Calculated properties

Formula & Space group & Case & Method & Conduction band minimum below the vacuum level [eV] \\
\hline
AgCuAl2Te4 & I-42m & (100) surface, 9.1 Å film & N12 & 4.04 \\